Crystal  Space group  System  Theory  Remark  Result
pseudomorphic Re overlayer on Ir(111)  -  overlayer coverage Θ = 1 monolayer  r2SCAN+rVV10  -  work function 5.62 eV; shortest adlayer–Ir(substrate) interatomic distance, first adlayer 2.62 Å; q$_{Bader}$ per atom (first layer) 0.21 e; top-layer spin magnetic moment per atom (Hirshfeld, absolute value) 0.00 Bohr magnetons; d-band center (ε$_{d}$) of the topmost layer relative to E$_{F}$ -1.09 eV
surface reaction CH$_{3}$CH(C)NC(CH$_{3}$)NCH(CH)CH$_{3}$_ads → CH$_{3}$CH(C)NC(CH$_{3}$)N_ads + CH$_{3}$CHCH_ads over Co(0001)  -  -  harmonic transition-state theory on rev-vdW-DF2  this method missed its lab check on barriers  log10(k$_{1}$/s⁻¹), forward step, T = 200 °C 4.8; log10(k$_{1}$/s⁻¹), forward step, T = 300 °C 6.3; log10(k$_{1}$/s⁻¹), forward step, T = 400 °C 7.3; base-10 logarithm of the per-site reverse rate constant in s⁻¹ at 300 °C and unit coverages 0.9
atomic O adsorbed on bare Si0.5Ge0.5(100), with buckled dimers (p(2×2))  -  at an adsorbate coverage of 0.82 per square nanometre  HSE06-D3//r2SCAN+rVV10  the same calculation in r2SCAN+rVV10 missed its lab check; one random arrangement of the alloy; a bond of the surface opens  electronic adsorption energy ΔE$_{ads}$, exothermic negative -6.40 eV; adsorption energy relative to ½ O$_{2}$ -3.68 eV
H$_{3}$PO$_{4}$-mediated Si–O bond hydrolysis in Si(OSiH$_{3}$)F$_{2}$–OSiH$_{3}$ (SiO$_{2}$ cluster model) in water  -  3 additional explicit water molecules, 1 M etchant, associative mechanism  LC-ωPBE-D3(BJ)/SMD//B3LYP-D4  this method missed its lab check  activation free energy at 25 °C (largest rise from the reactants or any earlier minimum) 56.4 kJ/mol; lg(k/s⁻¹) per bond from Eyring theory at 25 °C and c(etchant) = 1 mol/L 2.9
Si(111), with one OH on each top Si atom  -  recoil ejection of H from the surface, 1.15 nm² slab at 0 K, H launched along the outward normal from 0.01 Å below the top atom, 1 bond to substrate O  r²SCAN  on a coarse k-mesh that may miss the band edges  calculated band gap E$_{g}$ of the slab prior to recoil 1.33 eV
InP (F-43m) with S on 3.12% of the P sites (6.1×10²⁰ cm⁻³)  -  periodic array of neutral dopants, at the undoped r2SCAN+rVV10 lattice, no spin-orbit coupling  r²SCAN  not checked against measurements  doped-to-undoped band velocity ratio at the Fermi surface, corrected for supercell band folding 0.99; spectral weight of the band crossing E$_{F}$ after unfolding 98 %; S band character at E$_{F}$ 2.0 %; percentage contribution of the replaced atom to the undoped band at the Fermi level 1.2 %
wurtzite GaN  -  Ca incorporated on the Ga sublattice, optimal growth conditions for doping, Ca at -1.25 eV and Ga at -0.27 eV on a chemical-potential scale where the pure elements are 0  r2SCAN with HSE06 band edges + a polaron self-interaction correction  not converged with the cell's size; not checked against measurements  formation energy at the VBM for charge state 0 3.10 eV
bare, unpassivated (100) TiN  -  surface Ti atom (bonded to 5 N, and to F of the adsorbate; 0.1 Å above the adsorbate-free surface's top heavy atom; one of 4 alike) beside reacted SF6 (split into F2S (with no bond to the surface) and 4 × F (on Ti)), surface concentration Γ = 0.86 nm⁻²  r2SCAN ΔSCF on r2SCAN+rVV10 geometries  its lab check passed, but had no case like this; other products may be lower  Ti 2p3/2 chemical shift referenced to the substrate's own Ti 2p3/2 line 0.94 eV; initial-state contribution to the Ti 2p3/2 core-level shift relative to the substrate peak 0.81 eV; Ti 2p3/2 final-state shift vs. the substrate line 0.13 eV
theta-Al2O3  C2/m  vacancy of Al next to interstitial H, in its lowest form at each charge  DD-r2SCAN  not checked against measurements  relaxation volume ΔV$_{rel}$ of the 0 charge state -0.7 Å3
gaseous RuI2  -  name: ruthenium diiodide  ωB97M-V//ωB97X-D3(BJ)  not checked against measurements; a ground state's spin is unsure  first adiabatic ionization energy 9.08 eV
α-cristobalite SiO2(101) with 4.9 single silanols per nm²  -  Hf atom (in Cl3H2HfO3Ti; bonded to 3 O, and to 2 O of the surface) of the adsorbed product of the step Hf-O-H* + TiCl4 → Hf-O-TiCl3* + HCl (earlier: HfCl4 binds at O-H and loses Cl as HCl, then H2O replaces the grafted group's Cl with OH, releasing HCl (three times)), coverage 0.61 per nm²  r2SCAN+rVV10  the product may have lower forms  minimum Hf–O bond length 1.95 Å; longest Hf-O bond distance 2.04 Å; minimum adsorbate–substrate bond length d(Hf–O) 1.92 Å; d$_{max}$(Hf–O_surf) 2.26 Å; height along the surface normal, measured from the adsorbate-free slab's topmost heavy atom 1.1 Å
gas-phase ion-pair formation e⁻ + NiCl2(NMe3) → NiCl2⁻ + NMe3⁺ + e⁻  -  -  PBE0-D3(BJ)//ωB97X-D3(BJ)  not checked against measurements  thermochemical reaction threshold ΔE(0 K) 6.09 eV
gas-phase reaction of CuCl with SiH$_{2}$Cl$_{2}$ giving the oxidative-addition product CuH(SiHCl$_{2}$)Cl  -  -  ωB97M-V//ωB97X-D3(BJ)  this method missed its lab check on activation energies; part of the path wasn't followed, so the barrier may be higher  transition-state enthalpy at 298 K (relative to the separated reactants, triplet path) 266.5 kJ/mol
gas-phase dissociation NHMe⁺ (rearranged) → CH2=NH + H⁺  -  parent molecule: methylaminyl radical  ωB97M-V//ωB97X-D3(BJ)  not checked against measurements  dissociation energy (T = 0 K) 8.83 eV
amorphous Ga-Zn-O with Ga:Zn = 5:1  -  Zn atom (bonded to 5 O; 3.99 Å from the defect) at an O vacancy (charge +2; the missing O was bonded to 4 Ga; nearest metals Ga at 1.9 Å, Ga at 2.1 Å, Ga at 2.2 Å, Ga at 2.4 Å and Ga at 3.6 Å)  r²SCAN  such values missed their lab check; a learned potential made the glass  electric quadrupole interaction constant C_Q(⁶⁷Zn) 33.3 MHz; quadrupolar asymmetry parameter η$_{Q}$ 0.43
a-Si$_{3}$N$_{4}$ slab terminated by NH$_{2}$ (4.3 nm⁻²) and NH (4.3 nm⁻²)  -  reaction C2H5S2* + H* → ethanedithiol at a full inhibitor layer of 1,2-ethanedithiol (bound by ethanedithiol + NH2* → C2H5S2* + NH3; 3.4 per nm²), cell footprint 1.16 nm²  r2SCAN+rVV10  this method missed its lab check on layers' densities and losses; its edge-sharing tetrahedra may be unusually reactive; one patch of a glass that a learned potential made; the reference surface relaxed to a lower form; the slab has a lower form  reaction energy to the separated products 3.52 eV
TeF + O channel of gas-phase TeOF dissociation  -  -  PBE0-D3(BJ)//ωB97X-D3(BJ)  not checked against measurements  D_0 3.85 eV
gaseous Sb(CF3)2⁻  -  singlet, anion of: bis(trifluoromethyl)antimony  ωB97X-D3(BJ)  -  zero-point energy correction 0.711 eV
attack of aqueous HF$_{2}$⁻ on the SiGe cluster model Ge(SiH$_{3}$)$_{2}$(OH)-GeH$_{3}$ with cleavage of the Ge–Ge bond  -  direct reaction in 1 M etchant without forming an adduct, 3 extra explicit solvent waters  ωB97M-V/SMD//B3LYP-D4  this method missed its lab check; the change with temperature is unreliable; ωB97M-V's barriers for Ge and SiGe are far above those from measured etch rates  activation free energy at 80 °C (largest rise from the reactants or any earlier minimum) 144.1 kJ/mol; lg(k/s⁻¹) per bond from Eyring theory at 80 °C and c(etchant) = 1 mol/L -8.5
clean Ru(0001) surface  -  reaction [C6H17N2Si]* + RuCp2 → C5H5* + [C6H17N2Si]Ru(C5H5)* (RuCp2 = bis(cyclopentadienyl)ruthenium) at a full inhibitor layer of bis(dimethylamino)dimethylsilane (bound by SiMe2(NMe2)2 → SiC6H17N2* + ½ H2; 1.9 per nm²), less one molecule per cell,, at a gas pressure of 10 Pa, in a 1.57 nm² simulation cell  transition-state theory on optB88-vdW//r2SCAN+rVV10  not checked against measurements; from a constrained structure, not a true saddle; with estimated vibrations  log10(k/s⁻¹) from the adsorbed state at 250 °C -3.7
splitting of surface-bound SiBr$_{3}$N(CH$_{3}$)$_{2}$ into surface-bound N(CH$_{3}$)$_{2}$ and SiBr$_{3}$ on the Si-terminated (210) face of TiSi (b shortest, a longest)  -  -  rev-vdW-DF2  this method missed its lab check  forward activation barrier from the adsorbed reactant 1.06 eV; apparent activation energy relative to the gas-phase reactant 0.03 eV
Rh  Fm$\bar{3}$m  fully relaxed (110)[001] shear deformation  r²SCAN  not checked against measurements; run without spin, though a magnetic state lies lower at the highest stress; in r2SCAN an instability sets in before the peak  γ$_{eng}$ at τ$_{peak}$ 28 %
the reaction Cu(acac)* + H* → Cu* + Hacac* on Cu(111)  -  Hacac: acetylacetone (enol), acac: acetylacetonate  RPBE//rev-vdW-DF2  the saddle is only one stage's, and another may be higher; DFT didn't follow the whole path  activation energy relative to the separately adsorbed reactants 1.08 eV
Al3Sc  Pm-3m  Zn on Sc's site  r²SCAN  not checked against measurements  dissolution energy of Zn with elemental bulk Zn and Sc as reference states 2.92 eV
adlayer of TiCp on Al-terminated γ-TiAl(110)  -  1.37 nm² of surface per periodic cell  r2SCAN+rVV10//rev-vdW-DF2  not checked against measurements; at best metastable in rev-vdW-DF2; a forced packing, past saturation; the slab's lower magnetic state isn't used  average formation energy per adsorbate at a coverage of 5.8 nm⁻², relative to bulk Ti and gas-phase CH$_{4}$ and H$_{2}$ 5.87 eV
amorphous In-Zn-O with In:Zn = 1:2  -  Zn atom (bonded to 5 O; to 4 O without the defect; 3.99 Å from the defect) at an O vacancy holding one H (charge +1; as H on metal; the missing O was bonded to 2 In and 2 Zn; nearest metals Zn at 2.0 Å, Zn at 2.1 Å, In at 2.1 Å, In at 2.4 Å and Zn at 3.4 Å)  HSE06 on r2SCAN geometries  such values missed their lab check; a learned potential made the glass  electric quadrupole interaction constant C_Q(⁶⁷Zn) -15.8 MHz
polar orthorhombic (Pca21) Hf$_{0.5}$Zr$_{0.5}$O$_{2}$ with Al on 6.25% of the cation sites and compensating vacancies on 1.56% of the O sites  -  -3% biaxially strained (001) film, disorder represented by a single Hf$_{15}$Zr$_{15}$Al$_{2}$O$_{63}$ SQS, concerted polarization flip via Pbcm as the oxygens pass between cations from one side of their plane to the other  r²SCAN  the same calculation in r2SCAN+rVV10 missed its lab check; real films switch at far lower fields  ideal coercive field from the steepest point of the switching energy profile, forward 16.3 MV/cm; ideal coercive field from the steepest point of the switching energy profile, backward 12.0 MV/cm
gaseous Si(SiMe3)Cl2  -  name: dichloro(trimethylsilyl)silicon  binary-encounter-Bethe (BEB) theory on Hartree-Fock orbitals with an ωB97M-V threshold  not checked against measurements  total cross section for ionization by electron impact at 8 eV 0.0823 Å²; total cross section for ionization by electron impact at 10 eV 0.443 Å²; total cross section for ionization by electron impact at 12 eV 0.878 Å²; total cross section for ionization by electron impact at 15 eV 2.81 Å²; total cross section for ionization by electron impact at 20 eV 7.86 Å²; total cross section for ionization by electron impact at 30 eV 14.8 Å²
free pair of neutral arsenic and iridium atoms  -  b = 0 trajectory on the lowest electronic state found, as a function of relative translational energy  scalar-relativistic r2SCAN  not checked against measurements  minimum internuclear distance at a collision energy of 1000 eV 0.676 Å; minimum internuclear distance at a collision energy of 3000 eV 0.501 Å
gaseous V(OMe)4⁻  -  triplet, anion of: tetramethoxovanadium  ωB97M-V//ωB97X-D3(BJ)  the singlet is spin-contaminated, so the true gap is probably about twice this  singlet–triplet splitting ΔE$_{ST}$ (singlet minus triplet, no ZPE) 0.52 eV
O vacancy near the HfO$_{2}$/SiO$_{2}$/Si$_{0.75}$Ge$_{0.25}$(001) interface (Si$_{0.75}$Ge$_{0.25}$ strained to Si)  -  2.2 Å into the amorphous SiO2 from interface 1, the upper (001) face of Si0.75Ge0.25 against SiO2, at a site bonded to 2 Si  HSE06  one site in one model; this method missed its lab check  isotropic 29Si hyperfine parameter at the most spin-polarized atom in charge state +1 -1281.5 MHz
breakup of surface-bound SiH$_{3}$CH$_{3}$ into surface-bound SiH$_{2}$CH$_{3}$ and H fragments on (021)-oriented, Si-terminated C49 TiSi$_{2}$ (crystal axes chosen so that a < c < b)  -  -  harmonic transition-state theory on optB88-vdW//rev-vdW-DF2  the same calculation in rev-vdW-DF2 missed its lab check on barriers; DFT didn't follow the whole path  log10(k$_{1}$/s⁻¹), forward step, T = 200 °C 10.6; log10(k$_{1}$/s⁻¹), forward step, T = 300 °C 10.8; log10(k$_{1}$/s⁻¹), forward step, T = 400 °C 10.9; base-10 logarithm of the per-site reverse rate constant in s⁻¹ at 300 °C and unit coverages 2.4; log10 of the probability of reaction per surface impingement from the gas at 300 °C -2.0